Within hybrid DFT (HSE06), In$_3$PAs$_2$ [Pm, No. 6] (Pm-ordered, unlike-pair fraction 50%) is found to have an energy relative to the Pm order with 44% unlike pairs of 0.763 meV/atom.